Computed values

When tetragonal Th₂Pt₂Au (P4/mbm, tetragonal) is calculated with r2SCAN, the cell volume per atom is 23 Å^3/atom.